Simulation summary

crystal, symmetry, case, functional, remark, result
4H-SiC, P63mc, "F on C's site next to a vacancy of Si, 4H polytype, charge -2, spin 1/2, on the hexagonal site of Si and the quasi-cubic site of C, about C1 symmetry, nucleus: F with 1 Si at 1.63 Å, part of the defect, 2.75 Å from the atom with the most spin", PBEsol on HSE06 geometries, in a test radical the isotropic part was over 25% off the all-electron value, isotropic ¹⁹F hyperfine coupling a 19.3 MHz; axial ¹⁹F hyperfine coupling b (A∥ = a + 2b) 12.1 MHz
α-quartz silica, P3_221, "F_O-F_O complex, charge -1, spin 1/2, about C1 symmetry, nucleus: F with 1 Si at 1.58 Å, part of the defect, 3.09 Å from the atom with the most spin", DD-PBE0 on HSE06 geometries, this charge is never the stable one, isotropic ¹⁹F hyperfine coupling a -0.57 MHz; axial ¹⁹F hyperfine coupling b (A∥ = a + 2b) 0.99 MHz; net spin on the atom (in its Voronoi cell) 0.000 electrons